DFT results

DFT-r2SCAN gives BaCaGeO$_4$ in P2$_1$/m a ∂E$_g$/∂p of 78.0 meV/GPa, a calculated dE_g/d ln V of -4.64 eV, a calculated a$_V$ (lowest direct gap) of -4.64 eV and a modulus of hydrostatic compression of 59.4 GPa.